Simulation summary

- tungsten (space group Im3̄m), randomly distributed substitutional Ge on W sites, N_defects/N_sites = 12.0/100: GGA-PBEsol shortest distance from Ge to the nearest Ge 2.72 Å, shortest distance from Ge to the nearest W 2.62 Å, shortest distance from W to the nearest W 2.63 Å
- ruthenium metal (space group P6₃/mmc), randomly distributed substitutional Ge on Ru sites, N_defects/N_sites = 12.0/100: GGA-PBEsol shortest distance from Ge to the nearest Ge 2.71 Å, shortest distance from Ge to the nearest Ru 2.51 Å, shortest distance from Ru to the nearest Ru 2.53 Å